r2SCAN gives the (100) face of MoNi₂Si₂ (P4/mbm) (6.7-Å-thick slab) a surface energy of 2.33 J/m².
HSE12s predicts that Pt3TeSSe4 (P3m1) has a density of states within about 0.4 eV of the Fermi level of 0.157 states/eV per atom.
r2SCAN+D3(BJ)+SOC predicts that bromine-site sulfur in ZrIBr₂ (Cmcm) (1 out of 16) has a density of states within about 0.4 eV of the Fermi level of 0.185 states/eV per atom.
HSE06+D3(BJ) gives a neutral selenium monovacancy in Zr₃Se₂Te₄ (P3̄m1) (36 atoms per supercell) a density of states within about 0.4 eV of the Fermi level of 0.195 states/eV per atom.
HSE12s+SOC gives the (001) face of ullmannite-type IrBiSe (6.3-Å-thick slab) an ionization energy of 4.78 eV.
PET-MAD-S 1.6 (machine-learned potential) predicts that Na₂ThF₆ (P3̄1m) has a shear modulus (Hill average) of 17.99 GPa, a Young's modulus (Hill average) of 46.95 GPa, an elastic constant C11 of 52.49 GPa, an elastic constant C12 of 27.67 GPa, an elastic constant C13 of 35.99 GPa and an elastic constant C33 of 61.99 GPa.
r2SCAN gives a neutral tin antisite on the niobium site (14-fold site) in Nb₆FeSn₂ (P31m) (27 atoms per supercell) (remark: doubtful: the result may have an error that comes from the set-up or the analysis) a mean outward shift of the defect site's first shell of neighbours of 0.148 Å.
BEEF-vdW predicts that CsCl-type BeTi has a calculated gap between filled and empty levels of 0.000 eV.
HSE06 predicts that a neutral iodine antisite on the thallium site in a sheet of LaTlI (vs. pure elements, 24 atoms/cell) (remark: doubtful: it includes the strain energy of another functional's geometry) has a formation energy of 0.93 eV.
r2SCAN predicts that the (010) surface of In4PAs3 (Cm) (8.5 Å film) has an electron affinity of 3.95 eV.
HSE06 predicts that mercury-site zinc (next to 2 Se and 2 Te) in Hg₄SSe₂Te (Pmm2) (1 out of 16) has a calculated gap between filled and empty levels of 0.000 eV.
HSE06 gives antimony-site tin (site 3 of 4) in Na₃InSb₂ (P2₁/c) (1 out of 16) a substitution energy of 1.30 eV.